Simulation summary

RPBE+D4 gives diffusion of the interstitial O along the coincidence interface of NiAl(110) with two sheets of graphene (coincidence lattice of 9:20 surface meshes, azimuthal rotation 30°, graphene strained by 0.8% and -1.2%) (remark: the same calculation in r2SCAN missed its lab check; an idealized interface) a migration energy along [001] of 0.90 eV, a migration energy along [1-10] of 0.90 eV, an excess migration barrier over bulk for the easiest direction of 0.83 eV and a migration barrier in the easiest direction minus the bulk's, plus the segregation energy of -1.82 eV.
r2SCAN meta-GGA predicts that vacancy-mediated tungsten diffusion in TiSi2 (space group Cmcm, #63) (on the Ti site, paired with a V_Ti, axes a < c < b, rich limits from the pure elements or spontaneous vacancy formation, competing phases ignored) (remark: this method missed its lab check; an upper bound; diffusion in real samples may be far faster) has a Q with thermal equilibrium vacancies (Ti-rich limit) of 7.87 eV and a Q with thermal equilibrium vacancies (Si-rich limit) of 6.46 eV.